{"compound": "Rb2U2TiSe6", "space_group": "C2/m", "method": "r²SCAN+rVV10", "D(EF) with spin-orbit interaction [per eV per atom]": 0.24}